Compound & Space group & Functional & Remark & Result \\
\hline
MgAgSr₂ & P2₁/m & HSE & - & computed band gap 0.00 eV \\
ZnPd₄O₈ & R3̄m & WC & doubtful: it includes the strain energy of another functional's geometry & formation energy -0.54 eV/atom \\
AuCd2SnBi & P3m1 & r²SCAN & - & formation energy 0.03 eV/atom \\
AlCrLu₂O₆ & P4/mmm & r²SCAN & not the ground state & bulk modulus 222 GPa \\